Calculated properties

| Formula | Symmetry | Case | Functional | Remark | Result |
|---|---|---|---|---|---|
| gaseous TaF5(NCMe) | - | name: (acetonitrile)pentafluorotantalum | ωB97X-D3(BJ) | - | ∠(F–Ta–N)_max 180 deg |
| OH-covered monoclinic HfO₂(1̄11) (2.3 terminal OH nm⁻², 2.3 bridging OH nm⁻²) | - | band of the Hf-O stretch of OH bonded to Hf (one mode per cell) at the reacting site before the step O-H* + MoO2Cl2 → O-MoO2Cl* + HCl, 1.3 nm² cell | r²SCAN+rVV10 | - | mean bond distance of the stretching bonds 2.037 Å; Cartesian IFC between the bonded atoms in the bond direction 12.6 eV/Å² |
| breakdown of CH₂NCH already adsorbed on Hf/N-terminated HfN(100) into CH₂* and HCN* | - | - | rev-vdW-DF2 | this method missed its lab check; the program warned about an electronic state | energy barrier for the surface reaction from the adsorbed initial state 0.81 eV |
| reaction 1/2 [RhCl(PF3)2]2(g) + 2 AlI3(g) → RhAl(s) + AlClI2(g) + 2 PF3(g) + 2 I2(g) | - | - | CCSD(T) with measured sublimation enthalpies and rev-vdW-DF2's formation energy of the solid | - | enthalpy of reaction at 298 K 1.95 eV |
| hexagonal La₂O₃ | P3̄m1, #164 | Zn substitutional on La (Zn_{La}), net spin 2 μB at charge +1 and 1 μB at charge 0 | DD-r²SCAN | the same atoms are lower as another defect | mass-weighted lattice relaxation ΔQ between the +1 and 0 charge states 3.62 amu^½ Å; maximum ionic displacement between the +1 and 0 charge states 0.20 Å |
| bare Ru(0001) | - | reaction RuO4 → RuO4* (between the inhibitors) at a full inhibitor layer of ethanethiol (bound by EtSH → C2H5S* + ½ H2; 6.3 per nm²), 1.57 nm² cell | rev-vdW-DF2//r²SCAN+rVV10 | not checked against measurements; the adsorbed precursor is ionized, so this holds only at about one per cell; the inhibitors move aside, over an unknown barrier; the top may be a constrained point on the way into the layer | barrier height measured from the adsorbed state 1.07 eV |
| amorphous Si₃N₄ (NH₂: 4.3 nm⁻², NH: 4.3 nm⁻²) | - | surface N atom (bonded to 2 H, and to C of the adsorbate; 0.9 Å above the adsorbate-free surface's top heavy atom) beside reacted CO2 (turned into CH2NO2 (with NH2 from the slab, on Si)), coverage 0.86 per nm² | r²SCAN on r²SCAN+rVV10 geometries | one small patch, and a learned potential made the glass; the surface is metastable, as it has a lower form; other products may be lower | Q_Bader of N (ground state) -1.32 e; atoms-in-molecules (AIM) charge on N with the core vacancy present and its charge counted -1.28 e |
| bare Mo(110) | - | reaction [C5H13O2Si]* + Ru(tmm)(CO)3 → [C5H13O2Si]Ru(tmm)(CO)2* + CO (Ru(tmm)(CO)3 = tricarbonyl(trimethylenemethane)ruthenium) at a full inhibitor layer of trimethoxy(propyl)silane (bound by Si(nPr)(OMe)3 → SiC5H13O2* + CH2O* + ½ H2; 2.0 per nm²), 1.54 nm² cell | optB88-vdW//r²SCAN+rVV10 | not checked against measurements; from a constrained structure, not a true saddle | saddle-point energy relative to the isolated reactants 1.33 eV; barrier height measured from the adsorbed state 2.17 eV |
| Si–Si bond cleavage in SiH(GeH₃)(SiH₃)-SiH₃ (SiGe cluster model) by H2O in aqueous solution | - | 3 further explicit waters, in pure water, direct path with no adduct | ωB97M-V/C-PCM//B3LYP-D4 | this method missed its lab check; the change with temperature is unreliable | log10(k_Eyring/s⁻¹) per bond at 80 °C in pure water -11.2; log10(k_Eyring/s⁻¹) per bond at 160 °C in pure water -8.2 |
| elementary step SiHOCH(CH₃)₂* → CH₃CH(CH₃)O* + SiH* over the Si termination of C49-TiSi₂(021) indexed with a < c < b | - | - | r²SCAN+rVV10//rev-vdW-DF2 | not checked against measurements; the surface itself rearranges | reaction energy at infinite separation of the adsorbed species -0.98 eV |
| initially bare Cu(111), after adsorbing 27.3 F per nm² | - | 0.66 nm² cell | rev-vdW-DF2//r²SCAN+rVV10 | a rebuilt layer, which a real surface needn't reach; its electronic state is in doubt; r2SCAN+rVV10 missed its lab check on level shifts | work function Φ 6.25 eV; ΔΦ relative to the unmodified surface 1.19 eV |
| amorphous In-Ga-Zn oxide (In:Ga:Zn = 4:2:3) | - | In atom (bonded to 5 O; 3.14 Å from the defect) at interstitial H (charge -1; as H on metal; nearest metals In at 1.7 Å, In at 2.4 Å, In at 3.1 Å, Zn at 3.3 Å and Zn at 3.6 Å) | LAK on r²SCAN geometries | such values missed their lab check, which had only other elements; a learned potential made the glass; usually not the lowest form at this charge; the sign means little, as η is near 1 | ¹¹⁵In C_Q -311 MHz |